Calculated properties

| compound | case | method | mean Bader charge of Si [e] | mean Bader charge of Hf [e] | mean Bader charge of Zr [e] | mean Bader charge of Ce [e] | mean Bader charge of O [e] |
|---|---|---|---|---|---|---|---|
| orthorhombic antipolar Hf0.5Zr0.5O2 (space group No. 61, Pbca) containing silicon on 3.12% and cerium on 3.12% of its cation sites | stress-free, one quasi-random Hf15Zr15SiCeO64 cell | r2SCAN+rVV10 | 3.27 | 2.73 | 2.69 | 2.41 | -1.36 |